Calculations on In4GaAs4Sb [R3m, No. 160] with PET-OMAD-S (machine-learned potential) yield a C44 of 22.48 GPa, a Poisson's ratio (Hill) of 0.287, an empirical Vickers hardness estimate of 3.936 GPa, a polycrystalline longitudinal elastic wave velocity vl of 3.958 km/s, a vt (polycrystal) of 2.162 km/s and a θD^el of 235.6 K.
With DFT (r2SCAN), we obtain for the (11-20) facet of InGaAsBi [R3m, No. 160] (11.0 Å thick) (remark: doubtful: it includes the strain energy of another functional's geometry) a γ_surf of 0.46 J/m².
With DFT (r2SCAN), we obtain for a Si_P center in B2NP [R3m, No. 160] (substitution level 1/7) an a-axis lattice constant of 2.891 Å, a unit-cell parameter c of 14.59 Å, an average distance from the dopant site to its 4 nearest neighbors of 1.921 Å and a relative change in mean atomic volume of 0.044 %.
When bulk Mg3P2 (Ia-3) is measured, the band gap is 1.6 eV (approximate value). Calculations on the (11-20) facet of magnesium phosphide [P-3m1, No. 164] (12.4 Å thick) with DFT (LDA) yield a calculated energy band gap of 0.85 eV.
In experiments on SiO2 (amorphous), the electron affinity is 0.9 eV (298 K). Calculations on the (0001) facet of low quartz (silica) (5.4 Å thick) with DFT (r2SCAN) yield an E_vac − E_CBM of 4.32 eV.
Calculations on the (111) facet of rhodium metal [Fm-3m, No. 225] (19.7 Å thick) with revPBE (remark: doubtful: it includes the strain energy of another functional's geometry) yield a γ_surf of 1.81 J/m².
With PW91, we obtain for In6AlGaSe8 [P-42m, No. 111] (remark: doubtful: the cell and its end members may not have kept one structure) a mixing enthalpy with respect to I-42m In3GaSe4 and I-42m In3AlSe4 of 0.069 meV atom⁻¹.
Calculations on a P_Te center (next to 1 Cd and 3 Zn) in CdZn5S3Te3 [P3m1, No. 156] (substitution level 1/9) with AM05 (remark: doubtful) yield a net spin magnetic moment per cell of 0.210 μ_B and a maximum atom-resolved spin moment of 0.045 μ_B.
Calculations on an O_i^{×} center in rubidium hexafluoroarsenate [R-3, No. 148] (periodic cell with 24 atoms) with DFT (r2SCAN) yield a maximum host-atom displacement of 0.913 Å.
Calculations on a neutral Mo-on-Ge antisite (next to 5 Ge, 2 Mo and 3 W) in WMo2Ge6 [C222] (36-atom cell) with LAK (remark: doubtful: the moment doesn't fit the electron count, so bands are partly filled on this k-mesh) yield a net spin magnetic moment per cell of 1.611 μ_B and a maximum atom-resolved spin moment of 1.103 μ_B.
Calculations on the (0001) surface of 4H-Ge [P63/mmc] (19.7 Å film, hydrogen-capped) with hybrid DFT (HSE06) yield an ionization potential of 4.56 eV.
With DFT-PBE, we obtain for the (100) facet of lanthanum silver oxysulfide [P4/nmm, No. 129] (8.1 Å thick) an E_vac − E_CBM of 2.72 eV.